Computed values

Y3TiO (space group Pm-3m), at the lattice parameters of Y3ZrO; DFT (LDA); density of states N(E) averaged over approximately EF ± 0.2 eV 1.515 states/eV per atom; spin polarisation in the vicinity of the Fermi level 4.50 %; largest local magnetic moment (spin contribution) 0.358 μ_B
In3BN2Sb2 (space group Pm); DFT (LDA); density of states N(E) averaged over approximately EF ± 0.2 eV 0.174 states/eV per atom
La2Pd4P3 (space group I-4m2); DFT-HSE06; density of states N(E) averaged over approximately EF ± 0.2 eV 0.177 states/eV per atom; Voigt–Reuss–Hill shear modulus 53.86 GPa; E_VRH 141.9 GPa; C11 216.1 GPa; C12 80.91 GPa; C13 85.30 GPa
CrIrTe (space group Cmcm), at 4 GPa; rVV10; density of states N(E) averaged over approximately EF ± 0.2 eV 0.448 states/eV per atom
Ru5RhPt2 (space group P3m1); DFT-r2SCAN; density of states N(E) averaged over approximately EF ± 0.2 eV 0.999 states/eV per atom
NbRhNi2 (space group P4/mmm); DFT (LDA); density of states N(E) averaged over approximately EF ± 0.2 eV 0.495 states/eV per atom; Fermi-surface average of vF 2.382 10⁵ m/s
cubic Laves phase YAl2; DFT-PBEsol; density of states N(E) averaged over approximately EF ± 0.2 eV 0.640 states/eV per atom
TiMn2 (space group Fd-3m), FM configuration; DFT-PBEsol; density of states N(E) averaged over approximately EF ± 0.2 eV 1.275 states/eV per atom; spin polarisation in the vicinity of the Fermi level 13.34 %; largest local magnetic moment (spin contribution) 0.516 μ_B